Computed values

When LaMn<sub>7</sub>O<sub>12</sub> (Im-3, cubic) (at 8 GPa) is calculated with DFT (r2SCAN), the volume is 10.0 Å^3/atom.
We ran r2SCAN+rVV10 on Fe<sub>2</sub>Ga<sub>2</sub>O<sub>5</sub> (P-3m1, trigonal) and found that its volume is 10.8 Å^3/atom.